1. otherwise clean Si$_{0.5}$Ge$_{0.5}$(001)-2×1 with its in-plane lattice constant fixed to that of Si (strain −2.0%), reaction Cl* + H* → HCl(g) (recombinative desorption) at neighbouring atoms of two dimers in one row (Ge-Cl and Ge-H), 2.36 nm² surface cell: transition-state theory on rev-vdW-DF2//r2SCAN+rVV10 (remark: r2SCAN+rVV10 missed its lab check on barriers; one random arrangement of the alloy; the products lie above the transition state; the saddle may be that of another motion) decadic logarithm of the kinetic constant for passing over the barrier, k in s⁻¹, at 400 °C 5.7, decadic logarithm of the kinetic constant for passing over the barrier, k in s⁻¹, at 600 °C 7.7, decadic logarithm of the kinetic constant for passing over the barrier, k in s⁻¹, at 800 °C 9.0, decadic logarithm of the kinetic constant for passing over the barrier, k in s⁻¹, at 1000 °C 9.8
2. H-Si(111) surface with each top Si atom singly terminated, etch step (*Si)GeH(OH)2 + HF(g) + H2O(g) → *SiH + GeHF(OH)2(g) + H2O(g) (HF breaking the last Ge-Si back bond, with H2O as the proton's relay), 1.15 nm² surface cell: transition-state theory on r2SCAN+rVV10 (remark: this method missed its lab check on barriers) log₁₀ of the surface reaction rate constant k (s⁻¹) from the adsorbed state at 25 °C -21.0, log₁₀ of the surface reaction rate constant k (s⁻¹) from the adsorbed state at 250 °C -6.5, log₁₀ of the surface reaction rate constant k (s⁻¹) from the adsorbed state at 600 °C 1.3
3. amorphous SiO$_{2}$ with 4.1 OH/nm², reaction O-H* + (O)2Hf(C5H5)(NMe2)* → (O)3Hf(C5H5)* + HNMe2 (later ligand exchange; following O-H* + HfCp(NMe2)3 → O-Hf(C5H5)(NMe2)2* + HNMe2 and then O-H* + O-Hf(C5H5)(NMe2)2* → (O)2Hf(C5H5)(NMe2)* + HNMe2; the grafted Hf is bonded to two O of the surface), 1.45 nm² surface cell: transition-state theory on ωB97M-V//r2SCAN+rVV10 (remark: r2SCAN+rVV10 missed its lab check on barriers; a lower path may exist; may be largely strain; one patch of a glass that a learned potential made) decadic logarithm of the kinetic constant for passing over the barrier, k in s⁻¹, at 100 °C -19.2, decadic logarithm of the kinetic constant for passing over the barrier, k in s⁻¹, at 200 °C -12.8, decadic logarithm of the kinetic constant for passing over the barrier, k in s⁻¹, at 300 °C -8.5, decadic logarithm of the kinetic constant for passing over the barrier, k in s⁻¹, at 400 °C -5.6